DFT results

compound & system & theory & remark & result \\
\hline
gaseous CO2 & name: carbon dioxide & ωB97X-D3(BJ) & - & zero-point energy 0.323 eV \\
gaseous MoMeF2⁻ & quintet, anion of: difluoro(methyl)molybdenum & ωB97M-V//ωB97X-D3(BJ) & - & electronic energy of the triplet relative to the quintet 0.23 eV \\
dissociation of an isolated CFClBrI molecule into CFBrI and Cl⁻ upon capture of a free electron & - & ωB97M-V//ωB97X-D3(BJ) & not checked against measurements & thermochemical threshold energy at 0 K -0.39 eV \\
a-InGaZnO₄ (cooling rate 3 K/ps) & 24 In atoms, defect-free, melt-quenched sample 1 & r²SCAN with semicore states & such values missed their lab check, which had only other elements; a learned potential made the glass & mean size of the quadrupole coupling C_Q of ¹¹⁵In (over all) 224 MHz; mean size of the quadrupole coupling C_Q of ¹¹⁵In (over the 11 bonded to 5 O) 259 MHz; mean size of the quadrupole coupling C_Q of ¹¹⁵In (over the 12 bonded to 6 O) 194 MHz \\